Simulation summary

[r2SCAN] elpasolite Cs2NaInCl6: Hill shear modulus = 13.63 GPa, VRH Young's modulus = 34.26 GPa, elastic constant C11 = 45.52 GPa, elastic constant C12 = 12.42 GPa, elastic constant C44 = 11.97 GPa
[PBEsol] BaSrAsI (R3m, No. 160): theoretical density = 4.707 g/cc, mean NN distance = 3.225 angstrom, cell parameter a = 4.668 angstrom, unit-cell edge length c = 23.94 angstrom, average of the 6 shortest interatomic distances from the As site = 3.147 angstrom
[MACE-MPA-0 (machine-learned potential)] InScN2 (P3m1): formation energy from the elements = -0.8 eV per atom
[PBE+D4] Cu2NI (C2, No. 5): near-Fermi-level density of states (DOS, window half-width ≈ 0.2 eV) = 0.728 states/eV per atom, Fermi velocity averaged over the Fermi surface = 3.231 10⁵ m/s